First-principles data

An iodine-for-tellurium substitution in hexagonal Y4As3Te (P63/mmc) (on 1 of 6 sublattice sites) was studied in HISS, where its near-Fermi-level density of states (DOS, window half-width ≈ 0.4 eV) equals 0.245 states/eV per atom.

Within r2SCAN meta-GGA, TiAu2 (P4/nmm) is found to have a near-Fermi-level density of states (DOS, window half-width ≈ 0.4 eV) of 0.449 states/eV per atom.